First-principles data

compound	symmetry	system	method	remark	result
tetragonal Fe₂Mn₄PbSn	P-4m2	-	SevenNet-l3i5 (machine-learned potential)	not the ground state; doubtful: it relaxed to a cell whose proportions differ from the given one's by over 8%	formation energy per atom 0.30 eV atom⁻¹
monoclinic C₁₈H₈N₄Te₂	C2/m	+1% biaxial strain in the (001) plane	r2SCAN meta-GGA	-	average DOS within approximately ±0.4 eV of the Fermi level 0.127 states/eV per atom